formula	space group	method	result
BaFe4O7	P63/m, no. 176	r2SCAN+U	density 4.91 g/cc; energy relative to the most stable decomposition products -15 meV/atom
NaMg4As3	R-3m, no. 166	r2SCAN+rVV10	density 3.13 g/cc; energy relative to the most stable decomposition products 23 meV/atom; cohesive energy per atom 2.96 eV/atom